α-cristobalite SiO2(101) with 4.9 single silanols per nm², band of the Si-O stretch of O bonded to Hf and Si (mixed with the Hf-O stretch of O bonded to Hf and Si; one mode per cell) at the reacting site after the step O-Hf(OMe)3* + H2O → O-Hf(OH)(OMe)2* + MeOH (earlier: Hf(OMe)4 monomer binds at O-H and loses OMe as MeOH), 1.6 nm² cell by r2SCAN+rVV10 (remark: the product may have lower forms) → mean length of the stretching bonds 1.604 Å, Cartesian force constant between the bond's two atoms (along the bond) 27.2 eV/Å², share of the named motion in the band 55 %